DFT results

1. Rh1 Si1 Y1 (P4/nmm, No. 129): DFT (r2SCAN) formation energy from the elements -1.07 eV atom⁻¹
2. alpha-sodamide (Fddd, No. 70): DFT (r2SCAN) formation energy from the elements -0.41 eV atom⁻¹; vs lab value: formation enthalpy -28.4 kcal/mol (298 K)
3. Rh2 Sn1 V1 (I4/mmm, No. 139): DFT (r2SCAN) formation energy from the elements -0.49 eV atom⁻¹
4. Eu2RhH4 (I4/mmm): DFT (r2SCAN) formation energy from the elements -0.60 eV atom⁻¹
5. F1 Gd2 N1 O1 (P3m1, No. 156): DFT (r2SCAN) formation energy from the elements -3.08 eV atom⁻¹
6. Ba1 Ca1 Lu2 O5 (Cmcm, No. 63): hybrid DFT (HSE06) formation energy from the elements -3.26 eV atom⁻¹
7. Cs2AgBSe4 (P-1): r2SCAN+rVV10 formation energy from the elements -0.70 eV atom⁻¹
8. dimolybdenum trisulfide (Mo2S3) (P21/m, No. 11): DFT (r2SCAN) formation energy from the elements -0.82 eV atom⁻¹; vs lab value: formation enthalpy -427 kJ/mol (298 K)
9. radium chloride (RaCl2) (P-3m1, No. 164): DFT-PBE formation energy from the elements -2.45 eV atom⁻¹
10. Co5 O8 P1 (I-4m2, No. 119): DFT (r2SCAN) formation energy from the elements -1.41 eV atom⁻¹
11. K2MgGeS4 (I-42m): r2SCAN+rVV10 formation energy from the elements -1.25 eV atom⁻¹
12. Cd2 Cu2 Mg3 Zr5 (F-43m, No. 216), no spin: DFT (r2SCAN) formation energy from the elements -0.07 eV atom⁻¹
13. F6 Pd1 Sn1 (R-3, No. 148): DFT-PBE formation energy from the elements -1.94 eV atom⁻¹
14. Ag1 Cs2 Cu1 O2 (Pnnm, No. 58): DFT (r2SCAN) formation energy from the elements -0.96 eV atom⁻¹
15. I4 N2 Sr1 Zr2 (P21/m, No. 11): r2SCAN+rVV10 formation energy from the elements -1.71 eV atom⁻¹
16. MgHgBr2 (P-3m1): r2SCAN+rVV10 formation energy from the elements -1.21 eV atom⁻¹
17. barium fluoride (BaF2) (P63mc, No. 186): DFT-PBE formation energy from the elements -3.80 eV atom⁻¹; vs lab value: BaF2 (Fm-3m): formation enthalpy -1207.1 kJ/mol (298 K)
18. Nb3 Te4 (P63/m, No. 176): DFT-PBE formation energy from the elements -0.47 eV atom⁻¹
19. F3 H4 N1 S1 (P1, No. 1): r2SCAN+rVV10 formation energy from the elements -1.03 eV atom⁻¹
20. La2CuGaO6 (I4/m): DFT (r2SCAN) formation energy from the elements -2.58 eV atom⁻¹
21. Cl2 Co1 O2 Sr2 (I4/mmm, No. 139): r2SCAN+U formation energy from the elements -2.50 eV atom⁻¹
22. Al1 B4 Lu1 (Cmmm, No. 65): DFT (r2SCAN) formation energy from the elements -0.54 eV atom⁻¹
23. Be1 Co1 P1 (Pnma, No. 62): DFT (r2SCAN) formation energy from the elements -0.32 eV atom⁻¹
24. La2Os2Ir3B4 (Fmmm): DFT-PBE formation energy from the elements -0.58 eV atom⁻¹
25. Ag1 Rb3 Se1 (Pnma, No. 62): DFT (r2SCAN) formation energy from the elements -0.61 eV atom⁻¹
26. LiSc4Sn3 (P-6c2): DFT-PBE formation energy from the elements -0.58 eV atom⁻¹
27. Cr2 O1 Rb1 Se2 (P4/mmm, No. 123): r2SCAN+rVV10 formation energy from the elements -1.41 eV atom⁻¹
28. ReRuBe2Si2 (P4mm): DFT-PBE formation energy from the elements -0.38 eV atom⁻¹
29. Ge1 P2 Th2 (P4/nmm, No. 129): DFT (r2SCAN) formation energy from the elements -1.29 eV atom⁻¹
30. Co1 Fe1 Mn1 Si1 (F-43m, No. 216): DFT-PBE formation energy from the elements -0.37 eV atom⁻¹
31. Fe3 O10 P2 Zn1 (P21/m, No. 11): r2SCAN+U formation energy from the elements -2.09 eV atom⁻¹
32. copper hydroxide fluoride (Cu(OH)F) (Pc, No. 7): r2SCAN+rVV10 formation energy from the elements -1.31 eV atom⁻¹